First-principles data

Task: estimate the r²SCAN ΔSCF result for amorphous InGaZnO4 (cooled at 270 K/ps) (defect-free) (remark: such values missed their lab check; a learned potential made the glass).
Answer: change in the mean binding-energy difference O 1s less In 3d (relative to crystalline In2O3, highest of 8 quenched samples) 0.21 eV, 1σ spread of the change in the mean binding energy difference (O 1s − In 3d) across 8 quenched samples 0.07 eV, change in the mean binding-energy difference O 1s less Zn 2p (relative to crystalline ZnO, mean over 8 quenched samples) -0.39 eV, change in the mean binding-energy difference O 1s less Zn 2p (relative to crystalline ZnO, lowest of 8 quenched samples) -0.64 eV, change in the mean binding-energy difference O 1s less Zn 2p (relative to crystalline ZnO, highest of 8 quenched samples) -0.31 eV and 1σ spread of the change in the mean binding energy difference (O 1s − Zn 2p) across 8 quenched samples 0.11 eV

Q: What does r²SCAN with HSE06 band edges + a polaron self-interaction correction give for a Mg dopant on a Si site (Mg(Si)) in zinc-blende SiC (remark: may be too deep)?
A: The charge-state transition level (1−/2−) referenced to the VBM is 1.38 eV and the charge-state transition level (1−/2−) under the CBM is 0.84 eV.

Q: What does HSE06+rVV10 on r²SCAN+rVV10 geometries give for lone indium atom on a free-standing one-layer GaSe membrane with one missing Se atom in the top face (remark: not checked against measurements)?
A: The E_a for penetration of the sheet from above, from the landing site is 1.77 eV and the activation energy for passing through the sheet from below, starting from the landing site is 1.52 eV.

Q: What does r²SCAN+rVV10 give for a Co dopant on an Al site (Co(Al)) in cubic ordered In₀.₇₅Al₀.₂₅As (space group P4̄3m) (alloy with an ordered atomic arrangement) (remark: this charge state isn't settled)?
A: The r_min(Co–As), charge state q = 0 is 2.37 Å and the displacement of Co from the lattice site in charge state 0 is 0.01 Å.

Task: estimate the RPBE//rev-vdW-DF2 result for CO(ads) → C(ads) + O(ads) on Ru(0001).
Answer: intrinsic activation energy of the surface step, from the adsorbed reactant 2.42 eV and saddle-point energy with respect to the gaseous reactant 0.77 eV

Q: What does ωB97M-V/SMD//B3LYP-D4 give for the reaction Si(NH₂)₃(NHSi(NH₂)₃) + H₂O → Si(NH₂)₄ + Si(OH)(NH₂)₃ in aqueous solution (1 M undissociated species in pure water, implicit solvent only) (remark: checked against only a few measurements)?
A: The Gibbs free energy change for the reaction at 25 °C is -43.6 kJ mol⁻¹ and the electronic reaction energy is -26.8 kJ mol⁻¹.

Q: What does ωB97X-D3(BJ) give for the product complex of the gas-phase silylation Pt(acac)2 + SiH4 → Pt(SiH3)(acac) + Hacac (singlet; Hacac: acetylacetone (enol), acac: acetylacetonate)?
A: The Pt-O internuclear distance for the bond broken in going from reactants to products is 2.02 Å, the MBO of the Pt–O bond that breaks in the reaction is 0.49, the H-Si internuclear distance for the bond broken in going from reactants to products is 2.92 Å, the MBO of the H–Si bond that breaks in the reaction is 0.03, the d(Pt–Si) for the bond formed by the reaction is 2.29 Å and the Pt-Si Mayer bond order (bond formed by the reaction) is 1.14.

Q: What does LAK on r²SCAN geometries give for an O atom (neighbours Ga at 1.87 Å (which has 3 O), Ga at 1.94 Å (5 O), In at 2.27 Å (5 O); 3.38 Å from the defect) at an O vacancy (charge +1; the missing O was bonded to 1 In and 2 Ga; nearest metals Ga at 1.9 Å, Ga at 2.0 Å, In at 2.5 Å, In at 2.9 Å and Ga at 3.2 Å) in amorphous In-Ga oxide (In:Ga = 1:1) (remark: not checked against measurements; a learned potential made the glass; it may ionize in a larger cell; this form is never the stable one in HSE06)?
A: The ¹⁷O isotropic hyperfine coupling constant is -40.3 MHz, the smallest-magnitude principal value of the ¹⁷O hyperfine tensor is -28.6 MHz, the principal value of A(¹⁷O) with the second-largest magnitude is -29.1 MHz and the ¹⁷O hyperfine principal value (largest in magnitude) is -63.3 MHz.